When Au2Ga [I4/mmm] is calculated with PBEsol+D3(BJ), the formation energy is -0.17 eV per atom. When Ge3As4 [P6_3] is calculated with rSCAN (remark: doubtful: it includes the strain energy of another functional's geometry), the formation energy is 0.18 eV per atom. We ran PET-MAD-S 1.6 (machine-learned potential) on HfW3Ge2Si6 [Cm] and found that its formation energy is -0.18 eV per atom. We ran PBEsol on NbGe2 [I4/mmm] (remark: doubtful: it includes the strain energy of another functional's geometry) and found that its formation energy is -0.38 eV per atom. Experiment gives NbGe2 (P6222) a formation enthalpy of -20.8 kcal/mol, or -0.301 eV/atom (298 K).